Calculated properties

Task: estimate the DFT-LDA result for neutral Va(S) (site 4 of 4) in Cd3S2Se [P3m1, #156] (36-site supercell, all Δμ = 0 relative to the elemental phases) (remark: doubtful: it includes the strain energy of another functional's geometry).
Answer: formation enthalpy 3.38 eV

Task: estimate the GGA-PBEsol result for Sb substituting for Ge (10-fold site) in MgAu2TiGe2 [R3m] (1 in 8).
Answer: unit-cell edge length a 4.311 Å, lattice constant c 21.42 Å, ⟨dNN⟩ (dopant site, 10-fold coordination) 2.962 Å and relative change in volume per atom 2.001 %

Q: What does GGA-PBE give for S substituting for P in Ga2PAs [P3m1] (1 in 9)?
A: The unit-cell edge length a is 3.996 Å, the lattice constant c is 6.515 Å, the ⟨dNN⟩ (dopant site, 4-fold coordination) is 2.510 Å and the relative change in volume per atom is 1.302 %.

Q: What does r2SCAN meta-GGA give for ScAl2B5N8 [Cm] (remark: doubtful: the cell and its end members may not have kept one structure)?
A: The mixing enthalpy with respect to Cm Al3B5N8 and Cm Sc3B5N8 is 141.8 meV atom⁻¹.

Q: What does vdW-DF-cx give for the (001) surface of rock-salt ZnO [Fm-3m] (19.2 Å film)?
A: The valence band maximum below the vacuum level is 4.90 eV.
In experiments on ZnO (P63mc), the ionisation energy is 7.82 eV (photoemission threshold).

Q: What does HSE06 hybrid DFT give for In substituting for Si (site 5 of 7) in SnSi7C8 [P3m1] (14.3% In) (remark: doubtful: the step to a band edge, which was taken from another method's bands, may not hold here)?
A: The computed energy separation between the highest filled and lowest empty states is 0.000 eV.

Q: What does PBE+D3(BJ) give for Si(Al) in Al2Cu [P-3m1, #164] (site fraction 1/18) (remark: doubtful: it includes the strain energy of another functional's geometry)?
A: The energy of substitution is 0.29 eV.

Q: What does r2SCAN+rVV10 give for As(S) (site 2 of 3) in Sn2S3Se [C2/m, #12] (16.7% As-doped)?
A: The computed energy separation between the highest filled and lowest empty states is 0.000 eV.

Task: estimate the GGA-PBE result for the (11-20) PtCu2 surface [P-3m1, #164] (film thickness 5.4 Å).
Answer: surface energy γ 1.70 J m⁻²

Q: What does r2SCAN meta-GGA give for TaWMo [Fmm2, #42]?
A: The DOS within ~0.2 eV of EF is 0.450 states/eV per atom and the Fermi-surface average of vF is 7.828 10⁵ m/s.

Q: What does PBE+D3 give for a 2D slab of Sb4Se3Te3 [P-1, #2] (1-layer)?
A: The computed minimum direct band gap is 0.655 eV.

Q: What does GGA-PBE give for Sn(Al) in FeSi-type PtAl (site fraction 1/16)?
A: The unit-cell edge length a is 4.945 Å, the ⟨dNN⟩ (dopant site, 7-fold coordination) is 2.728 Å and the relative change in volume per atom is 1.806 %.

Task: estimate the GGA-PBE result for Cd(Mn) in MnS [R-3m, #166] (site fraction 1/14).
Answer: net spin magnetisation per cell 5 μB and largest atomic spin magnetic moment 4.115 μB

Q: What does GGA-PBEsol give for Zr(Ti) (site 2 of 4) in Ti7CN6 [R-3m, #166] (14.3% Zr-doped)?
A: The unit-cell edge length a is 3.023 Å, the lattice constant c is 51.75 Å, the ⟨dNN⟩ (dopant site, 6-fold coordination) is 2.250 Å and the relative change in volume per atom is 4.070 %.

Q: What does GGA-PBE give for Mo(V) in sulvanite Cu3VS4 [P-43m, #215] (site fraction 1/4)?
A: The net spin magnetisation per cell is 1.001 μB and the largest atomic spin magnetic moment is 0.455 μB.

Q: What does SevenNet-0 (machine-learned potential) give for Mg3CdH2F6 [C2/m, #12]?
A: The Hill shear modulus is 22.39 GPa, the modulus of elasticity (Hill average) is 54.62 GPa, the Γ-point frequency of the computational cell's topmost phonon branch is 1379 cm⁻¹, the Poisson's ratio νH in the Hill approximation is 0.220, the longitudinal sound velocity vl (polycrystalline) is 4.441 km s⁻¹ and the polycrystalline shear wave velocity is 2.662 km s⁻¹.